With r²SCAN, we obtain for CdZn₂O₃ (Cmc2₁) (remark: doubtful: it includes the strain energy of another functional's geometry) a ΔH_f of -1.48 eV per atom.
Calculations on Al₂BP₂As (I-4m2) with PBEsol yield a ΔH_f of -0.22 eV per atom.
Calculations on Ti₂W₃ (R-3m) with PBEsol yield a ΔH_f of -0.07 eV per atom.
With r2SCAN+rVV10, we obtain for SrCa₂ZnO₄ (Cmcm) a ΔH_f of -2.79 eV per atom.
Calculations on Sr4Ni4Sn2SiGe5 (Cm) with r²SCAN yield a ΔH_f of -0.51 eV per atom.
With r²SCAN, we obtain for AcGaF₆ (R-3m) a ΔH_f of -3.74 eV per atom.
With vdW-DF-cx, we obtain for RbNa₅As₂ (Immm) (remark: doubtful: it includes the strain energy of another functional's geometry) a ΔH_f of -0.42 eV per atom.
With HSE06, we obtain for ZrTa2NbN4 (P4mm) (remark: doubtful: it includes the strain energy of another functional's geometry) a ΔH_f of -1.18 eV per atom.
With r2SCAN+SOC, we obtain for HfTiNbN₃ (P3m1) (remark: doubtful: it includes the strain energy of another functional's geometry) a ΔH_f of -1.65 eV per atom.
Calculations on a free-standing 2D crystal of ScSb₅Se₃Te₆ (Cm) (1L) with MS1 (remark: doubtful: it includes the strain energy of another functional's geometry) yield a ΔH_f of -0.37 eV per atom.
Calculations on Ga4Ge2SeS (I-4) with mBEEF (remark: doubtful: the cell isn't fully relaxed) yield a ΔH_f of -0.29 eV per atom.
Calculations on Ga4Se3S2 (C2/m) with PBEsol yield a ΔH_f of -0.51 eV per atom.
Calculations on In₆Ga₂PNAs₆ (P1) with AM05 (remark: doubtful: it includes the strain energy of another functional's geometry) yield a ΔH_f of -0.17 eV per atom.
With PET-MAD-S 1.6 (machine-learned potential), we obtain for Hf₂TiMo₉ (Immm) a ΔH_f of -0.10 eV per atom.
Calculations on BaSrAg8Zn2 (P-6m2) with HSE06 yield a ΔH_f of -0.18 eV per atom.
With PBEsol, we obtain for Mg₃Cd₄ZnO₈ (Pmm2) a ΔH_f of -1.68 eV per atom.
Calculations on LaCu3 (P63/mmc) with optB86b-vdW (remark: doubtful: it includes the strain energy of another functional's geometry) yield a ΔH_f of -0.10 eV per atom.
Calculations on Mg₃PtGa₃Ge₂ (P-62m) with HSE06 yield a ΔH_f of -0.41 eV per atom.
With LDA, we obtain for HfCoSi (P4/nmm) (remark: doubtful: it includes the strain energy of another functional's geometry) a ΔH_f of -0.90 eV per atom.
With r²SCAN, we obtain for ScZr4N5 (I4/m) a ΔH_f of -2.02 eV per atom.
With TM, we obtain for Ta₂InSe₂S₂ (Imm2) (remark: doubtful: it includes the strain energy of another functional's geometry) a ΔH_f of -0.90 eV per atom.
Calculations on Zn₂GeSiAs₄ (P1) with PET-OMat-S (machine-learned potential) yield a ΔH_f of -0.13 eV per atom.
With r2SCAN+D3(BJ), we obtain for a free-standing 2D crystal of Hf₄ZrS₅Se₅ (Cm) (1L) a ΔH_f of -1.64 eV per atom.
Calculations on a free-standing 2D crystal of TaSe₂ (tantalum diselenide) (R-3m) (1L) with SevenNet-l3i5 (machine-learned potential) (remark: doubtful: it includes the strain energy of another functional's geometry) yield a ΔH_f of -0.78 eV per atom.